DFT results

compound & theory & remark & phonon-limited resistivity at 295 K [μΩ cm] & electron mean free path at 295 K, as ρλ over the phonon-limited resistivity [nm] \\
\hline
cubic ZrPt$_{3}$ & PBEsol + Boltzmann transport with electron-phonon scattering & the same calculation in r2SCAN missed its lab check & 10.0 & 59.8 \\